DFT results

## a free-standing (-111) film of 5 cation layers cut from monoclinic (P21/c) HfO2, with 1 × (O replaced by 2 F) on each face per 44 Å² cell
r2SCAN+rVV10 results
remark: not checked against measurements
ECN of cation layer 1 from each surface, averaged over the two sides: 6.3
ECN of cation layer 2 from each surface, averaged over the two sides: 6.8
ECN of cation layer 3 from each surface, averaged over the two sides: 6.7